Y3Cu2(100) surface (space group Cmmm) (slab thickness = 4.4 Å) was studied in LDA, where its calculated energy band gap equals 0.00 eV.